First-principles data

β-Si3N4(0001) with 6.0 NH2/nm² and 6.0 NH/nm², band of the Si-N stretch of NH2 bonded to Si (mixed with the antisymmetric Si-N stretch of NH bonded to two Si; 3 modes per cell) at the reacting site after the step N-H* + N-Hf(NH2)3* → (N)2Hf(NH2)2* + NH3 (earlier: HfCl4 binds at N-H and loses Cl as HCl, then NH3 replaces the grafted group's Cl with NH2, releasing HCl (three times)), in-plane cell area of 1.5 nm²; DFT (PBEsol) (remark: not checked against measurements; the product may have lower forms; less sure, as it couples to atoms that were held; rough, from few k-points); in-plane IR intensity per cell (x + y) 660 km/mol
otherwise hydrogen-covered silicon (110) face, band of the Si-H stretch of SiH2 bonded to Ge and Si (2 modes per cell) at the reacting site after the step Si2H6(g) → Si2H5* + H* (at two bonded surface atoms (bare Si and bare Ge)), in-plane cell area of 1.3 nm²; DFT (PBEsol) (remark: not checked against measurements; the product may have lower forms); integrated IR absorption intensity per cell, polarised along the surface normal 7.4 km/mol
α-cristobalite SiO2(101) surface with 4.9 single silanol groups per nm², band of the umbrella of CH3 bonded to N (2 modes per cell) at the reacting site after the step O-HfCl3* + Me2NNH2 → O-HfCl2(NHNMe2)* + HCl (earlier: HfCl4 binds at O-H and loses Cl as HCl), in-plane cell area of 1.6 nm²; DFT (PBEsol) (remark: not checked against measurements; the product may have lower forms; rough, from few k-points); in-plane IR intensity per cell (x + y) 3.8 km/mol